[DFT-LDA] In₃Te (Pnma, orthorhombic), (001) face, 12.9 Å thin film: calculated energy gap = 0.00 eV
[r2SCAN meta-GGA] AgCd₂GaSe₄ (I4̄2m, tetragonal), substitutional Sb impurity at the Se site (Sb_Se), 1/16 substitution: net magnetic moment of the simulation cell (spin only) = 1 μB, maximum site-projected spin moment = 0.251 μB
[r2SCAN meta-GGA] Fe₆Co₂Pd₃Ni (P4mm, tetragonal), substitutional Cr impurity at the Fe site (Cr_Fe) (site 3 of 6), 16.7% Cr substitution: density of states N(E) averaged over approximately EF ± 0.4 eV = 0.697 states/eV per atom, spin polarization near the Fermi level = -29.69 %, net magnetic moment of the simulation cell (spin only) = 21.55 μB, maximum site-projected spin moment = 3.159 μB
[HSE06 hybrid DFT] MgCd2ZnTe4 (R3m), Sb substituting for Te (next to 1 Cd and 3 Zn), 1 in 16 (remark: doubtful: a missing or small moment may come from starting with too little spin, or none): net magnetic moment of the simulation cell (spin only) = 0.000 μB, maximum site-projected spin moment = 0.000 μB